Computed values

- Li2 Na1 Sb1 [Fm-3m, No. 225]: r2SCAN valence-band separation E_v1 − E_v2 0.00 eV
- BaSrAuSi3 [Fmmm]: r2SCAN imaginary part of the interband dielectric function at 3 eV 12, imaginary part of the interband dielectric function at 5 eV 7.0
- Cl6 Cs2 Cu2 Tl1 [C2/m, No. 12]: r2SCAN+U+rVV10 magnetic moment 0.00 μB/atom
- Bi1 La8 Sb5 [I-4, No. 82], 121Sb Mössbauer parameters: r2SCAN+rVV10 mean isomer shift δ with respect to InSb 1.29 mm/s
- In3 Se8 Sn3 [R-3m, No. 166]: r2SCAN+rVV10 In 5s PDOS at E_F (states/eV/In atom) 0.080, In 5p PDOS at E_F (states/eV/In atom) 0.066, Sn 5s PDOS at E_F (states/eV/Sn atom) 0.57, Sn 5p PDOS at E_F (states/eV/Sn atom) 0.040, Se 4p PDOS at E_F (states/eV/Se atom) 0.52
- Ca2 Rh3 [Cmce, No. 64]: r2SCAN main component V_zz of the EFG tensor at Ca -1.61 ×10²¹ V/m², asymmetry parameter η of the Ca EFG tensor 0.62, modulus of the calcium nuclear quadrupole coupling e²Qq/h 1.58 MHz, frequency of the uppermost Ca NQR line 0.326 MHz
- LaYPt4Sn2 [P-6m2]: r2SCAN mean atomic volume 21.1 Å^3/atom
- F8 Sn2 Tl1 V1 [P-1, No. 2]: r2SCAN+U energy separation between the spin-up and spin-down valence band maxima 0.47 eV, CBM offset between the two spin channels 0.73 eV
- La3Ag4Sn2Ge2 [Immm]: r2SCAN DOS at the Fermi level 0.25 per eV per atom
- O6 Sr2 W1 Y1 [P21/c, No. 14]: r2SCAN+U effective density of states in the valence band at room temperature 1.7e+20 cm^-3, splitting between the top valence band and the next same-spin band 0.00 eV, energy distance to the opposite-spin VBM 2.54 eV
- Ag3 Al1 Pd4 [I4/mmm, No. 139]: r2SCAN unscreened free-electron (Drude) plasma energy 5.42 eV, minimum unscreened plasma energy over polarizations 5.18 eV, quasi-static Q_LSPR (−ε_1/ε_2) at 633 nm 0.34, solar absorptance α_s (opaque) 34 %, luminous transmittance T_lum for a 10 nm thin film 28 %, spectral width of the hyperbolic regime 0.00 eV
- Cu4 Pd5 V1 [Pmma, No. 51]: r2SCAN (remark: elastically unstable) elastic constant C44 86.5 GPa, elastic constant C55 -16.2 GPa, elastic constant C66 85.2 GPa
- Co1 Fe2 [Cmmm, No. 65]: r2SCAN imaginary part of the interband dielectric function at 3 eV 18, imaginary part of the interband dielectric function at 5 eV 5.4
- Na1 S2 Tb1 [R-3m, No. 166]: r2SCAN ΔH_f -2.14 eV/atom
- Ce1 Dy1 Se4 Tl2 [P2/m, No. 10]: r2SCAN+rVV10 effective electron mass in the b direction 5.6 mₑ, effective mass of electrons at an angle of 17° to [10−1] 8.4 mₑ, effective mass of electrons at an angle of 12° to [101] 18 mₑ
- NiRhF6 [Fm-3m]: r2SCAN+U theoretical band gap 0.34 eV
- InWO4 [P21/c]: HSE06 theoretical band gap 0.73 eV
- Br1 I3 Pu1 [Imma, No. 74]: r2SCAN+rVV10 avg. Bader charge (Pu) 1.86 e, avg. Bader charge (I) -0.43 e, avg. Bader charge (Br) -0.59 e
- Sr3Pt2P3 [Cmcm]: r2SCAN R at λ = 450 nm 35 %, R at λ = 550 nm 36 %, R at λ = 633 nm 33 %, R at λ = 650 nm 33 %
- Hf2ZrO [Cc]: r2SCAN ΔH_f -1.48 eV/atom
- O1 Sb2 Sc4 [I4/mmm, No. 139]: r2SCAN DOS at the Fermi level 0.53 per eV per atom
- Mn2Ir6B [Fm-3m]: r2SCAN minimum iridium–boron bond distance d_min 2.05 Å, minimum manganese–iridium bond distance d_min 2.79 Å
- Pd6Pt2Al [C2/m]: r2SCAN average Bader volume of Pd 15.7 Å³, average Bader volume of Pt 16.6 Å³, average Bader volume of Al 5.8 Å³
- Ni1 Se3 V1 [Ama2, No. 40]: r2SCAN+rVV10 DOS at the Fermi level 0.61 per eV per atom